Calculated properties

We ran ωB97X-D3(BJ) on the metathesis reaction TiH2Cl2 + SiH4 → TiH3Cl + SiH3Cl in the gas phase and found that its Ti-H distance (new bond in the first product) is 1.68 Å, its Ti-H Mayer bond order (new bond in the first product) is 0.97, its Hirshfeld charge on the Ti in the first product is 0.52 e, its Si-Cl distance (new bond in the second product) is 2.05 Å, its Si-Cl Mayer bond order (new bond in the second product) is 1.13 and its Hirshfeld charge on the Si in the second product is 0.34 e.